Ag3Zn3In (space group P63/m), (0001) surface, 4.6 Å film by MACE-MPA-0 (machine-learned potential) => surface energy 0.56 J m⁻²
HfPd8Al2 (0 0 1) surface (space group #71), film thickness 12.2 Å by r2SCAN+SOC (remark: doubtful: it includes the strain energy of another functional's geometry) => surface energy 1.60 J m⁻²
fcc Ir (space group Fm-3m), (311) surface, 10.4 Å film by PET-MAD-S 1.6 (machine-learned potential) => surface energy 2.94 J m⁻²
NbCuAl (1 1 0) surface (space group #107), film thickness 4.1 Å by r2SCAN+SOC => surface energy 1.87 J m⁻²
Rb2TeCl6 (1 0 1) surface (space group #87), film thickness 11.8 Å by HSE06 hybrid DFT => surface energy 0.05 J m⁻²
VB3 (0 0 1) surface (space group #12), film thickness 11.0 Å by r2SCAN+rVV10 => surface energy 3.98 J m⁻²
BaRu2Ge2 (space group Fddd), (100) surface, 6.3 Å film by GGA-PBEsol => surface energy 1.42 J m⁻²
La2PtAl6Si4 (10-11) surface (space group #166), film thickness 3.6 Å by mBEEF (remark: doubtful: it includes the strain energy of another functional's geometry) => surface energy 1.15 J m⁻²